Computed values

[r2SCAN meta-GGA] ordered In0.6Ga0.4As0.1P0.5Sb0.4 (#5): E_f = -0.28 eV per atom
[PET-MAD-S 1.6 (machine-learned potential)] Hf3Ti5Zn2 (Amm2): E_f = -0.06 eV per atom
[r2SCAN meta-GGA] Ag2Au7 (#162): E_f = -0.04 eV per atom
[optB86b-vdW] TiPdZnAl (F-43m) (remark: doubtful: it includes the strain energy of another functional's geometry): E_f = -0.51 eV per atom
[SCAN+rVV10] WAlLaO6 (#149) (remark: doubtful: it includes the strain energy of another functional's geometry): E_f = -3.15 eV per atom
[r2SCAN+SOC] Mg3Ag2Ga9 (Immm) (remark: doubtful: it includes the strain energy of another functional's geometry): E_f = -0.06 eV per atom
[r2SCAN meta-GGA] NbLiSe3 (#148): E_f = -0.99 eV per atom
[DFT (PBEsol)] cotunnite-type CaH2: E_f = -0.62 eV per atom [lab value: formation enthalpy -188.7 kJ/mol (orthorhombic, 298 K)]
[r2SCAN+D3(BJ)-ATM+SOC] MgGaAs (C2) (remark: doubtful: it includes the strain energy of another functional's geometry): E_f = -0.42 eV per atom
[r2SCAN+rVV10] ordered PdSe0.5Te0.5S (#1) (remark: doubtful: it includes the strain energy of another functional's geometry): E_f = -0.30 eV per atom
[r2SCAN+rVV10] V2Ga2O7 (#12): E_f = -2.36 eV per atom
[r2SCAN+D3(BJ)] Ti3S5Te (#157): E_f = -1.44 eV per atom